* ZnCr₅S₈ (I4̄m2): r²SCAN electron effective mass m* 1.30 m0